Computed values

Task: estimate the r2SCAN result for neutral antisite C on the Si sublattice (site 6 of 10) in ordered Ge0.5Si6.5C in Cm, No. 8 (32-atom cell, from the pure elements).
Answer: energy of formation 1.08 eV

Q: What does SevenNet-l3i5 (machine-learned potential) give for a neutral vacant Al site (site 2 of 3) in Ga3Al4BN8 in Cm, No. 8 (32-atom cell, from the pure elements)?
A: The energy of formation is 8.37 eV.

Task: estimate the optB86b-vdW result for a neutral vacant Mg site in CsRbMgSn in Amm2, No. 38 (32-atom cell, from the pure elements) (remark: doubtful: it includes the strain energy of another functional's geometry).
Answer: energy of formation 1.41 eV

Task: estimate the rev-vdW-DF2 result for a neutral vacant Mo site in TaMo2CN2 in P-6m2, No. 187 (24-atom cell, from the pure elements) (remark: doubtful: it includes the strain energy of another functional's geometry).
Answer: energy of formation 3.59 eV

Task: estimate the MACE-MPA-0 (machine-learned potential) result for a neutral vacant Sc site in Mg3Sc2Au2Zn in P-4m2, No. 115 (32-atom cell, from the pure elements).
Answer: energy of formation 0.81 eV

Q: What does HSE06 give for neutral antisite Co on the Ni sublattice in LaCoNi in P-6m2, No. 187 (24-atom cell, from the pure elements) (remark: doubtful: it includes the strain energy of another functional's geometry)?
A: The energy of formation is -4.90 eV.

Task: estimate the vdW-DF-C09 result for neutral antisite Zn on the Sc sublattice (8-fold site) in Sc4Zn3Al in R-3m, No. 166 (32-atom cell, from the pure elements) (remark: doubtful: it includes the strain energy of another functional's geometry).
Answer: energy of formation 1.01 eV

Q: What does LDA give for a neutral As vacancy (site 1 of 6) in InGaAl4As6 in Cm (36-atom cell, from the pure elements) (remark: doubtful: it includes the strain energy of another functional's geometry)?
A: The energy of formation is 3.92 eV.

Q: What does PET-OMat-S (machine-learned potential) give for a neutral Fe-on-P antisite in ScFe2CP in Cmcm (30-atom cell, from the pure elements)?
A: The energy of formation is 3.24 eV.

Task: estimate the r2SCAN result for neutral antisite Ge on the P sublattice in a sheet of GeP (48-atom cell, P-rich) (remark: doubtful: a missing or small moment may come from starting with too little spin, or none).
Answer: energy of formation 1.44 eV

Task: estimate the SG4 result for a neutral vacant Te site (site 7 of 9) in BiIn2Sb3Te9 in P1, No. 1 (30-atom cell, from the pure elements) (remark: doubtful: it includes the strain energy of another functional's geometry).
Answer: energy of formation 1.24 eV

Q: What does HSE06 give for a neutral H vacancy (site 1 of 2) in Cs5H4Br in C2/m (30-atom cell, from the pure elements) (remark: doubtful: it includes the strain energy of another functional's geometry)?
A: The energy of formation is 0.79 eV.